First-principles data

## In2Al2NSb3 (space group Pmm2)
DFT-LDA results
heat of formation: -0.05 eV per atom

## TiZrSb (space group I4mm)
vdW-DF3-opt2 results
heat of formation: -0.47 eV per atom

## Bi3SbSe3Te3 (space group R3m)
rVV10 results
heat of formation: -0.28 eV per atom

## Sn3TiS2Se3 (space group P3m1)
r2SCAN+rVV10 results
heat of formation: -0.53 eV per atom

## ordered Cd0.8Hg0.2Se0.2Te0.8 (space group R3m)
r2SCAN meta-GGA results
heat of formation: -0.52 eV per atom

## Rb2LiTlI4 (space group P2/m)
DFT (PBEsol) results
heat of formation: -1.31 eV per atom

## Ga5P2AsBi2 (space group C2)
optB86b-vdW results
remark: doubtful: it includes the strain energy of another functional's geometry
heat of formation: -0.15 eV per atom

## MgHf2C (space group R-3m)
HSE06 hybrid DFT results
heat of formation: -0.56 eV per atom

## Cs2PdClBr3 (space group Amm2)
DFT (PBEsol) results
heat of formation: -1.37 eV per atom

## MgGa2Se2Te2 (space group C2)
MACE-MPA-0 (machine-learned potential) results
heat of formation: -0.65 eV per atom

## La2Se3 (space group P2_1/m)
vdW-DF3-opt1 results
remark: doubtful: it includes the strain energy of another functional's geometry
heat of formation: -1.99 eV per atom
experimental value: La2Se3 (I-43d): formation enthalpy -933.5 kJ/mol, or -1.935 eV/atom

## Ni5In (space group C2/m)
HSE06 hybrid DFT results
remark: doubtful: the cell isn't fully relaxed
heat of formation: -0.15 eV per atom